{"compound": "F substitutional at the S site of freestanding single-layer 1T-SnS2", "method": "hybrid DFT (HSE06)", "remark": "depends on the cell's size; such values missed their lab check", "trap level E_t − E_v (1+/0) [eV]": 2.06, "trap depth E_c − E_t (1+/0) [eV]": 0.47, "CTL (+1/0) w.r.t. vacuum [eV]": -5.38}
{"compound": "trigonal YOF", "system": "C substituting for F", "method": "r²SCAN with HSE06 band edges", "remark": "the host's gap may be too narrow", "trap level E_t − E_v (3+/1+) [eV]": 3.13, "trap depth E_c − E_t (3+/1+) [eV]": 3.51, "trap level E_t − E_v (1+/1-) [eV]": 3.82, "trap depth E_c − E_t (1+/1-) [eV]": 2.82, "trap level E_t − E_v (1-/2-) [eV]": 4.41, "trap depth E_c − E_t (1-/2-) [eV]": 2.23}
{"compound": "hexagonal CdS", "system": "As substituting for S", "method": "hybrid DFT (HSE06)", "remark": "not checked against measurements", "trap level E_t − E_v (3+/1+) [eV]": 0.48, "trap depth E_c − E_t (3+/1+) [eV]": 1.75, "trap level E_t − E_v (1+/0) [eV]": 0.54, "trap depth E_c − E_t (1+/0) [eV]": 1.68, "trap level E_t − E_v (0/1-) [eV]": 1.01, "trap depth E_c − E_t (0/1-) [eV]": 1.22, "experiment": "CdS (P63mc): defect level above the valence band = 750 meV, or 0.75 eV (for As, acceptor)"}
{"compound": "hexagonal La2O3", "space_group": "P-3m1", "system": "interstitial Cu", "method": "hybrid DFT (HSE06)", "remark": "a lower state may be missing; less sure for a partly filled d or f shell; r2SCAN misplaces the host's 4f levels; the host's gap may be too narrow; this method missed its lab check", "trap level E_t − E_v (3+/2+) [eV]": 0.85, "trap depth E_c − E_t (3+/2+) [eV]": 4.42, "trap level E_t − E_v (2+/1+) [eV]": 1.33, "trap depth E_c − E_t (2+/1+) [eV]": 3.94, "trap level E_t − E_v (1+/1-) [eV]": 4.14, "trap depth E_c − E_t (1+/1-) [eV]": 1.14}